DFT results

KZnGa3P4 [No. 156]
functional: DFT-r2SCAN
formation energy: -0.51 eV per atom

RbKMgCl4 [Pnma]
functional: DD-r²SCANH with spin-orbit coupling
calculated band gap: 9.16 eV

SnBi4As3 [No. 160]
functional: r²SCAN, from the Fermi surface
mean plasma frequency: 2.71 eV

SrGa2As2O [No. 160]
functional: r²SCANh
remark: without LO-TO splitting
highest zone-center phonon frequency: 666 cm⁻¹

Cs3(P2O2F10)(PF6) [No. 2]
functional: r²SCAN+rVV10
density: 3.70 g/cm³
energy above competing phases: 65 meV/atom
cohesive energy: 4.22 eV/atom

YCAt [No. 12]
functional: r²SCAN+D4
bulk modulus: 28 GPa

La2CuSbS5 [No. 62]
functional: DFT-r2SCAN
electronic permittivity: 10.68

Y2Mn2O7 [Fd-3m]
functional: r²SCAN+U
density: 5.45 g/cm³
energy above competing phases: -53 meV/atom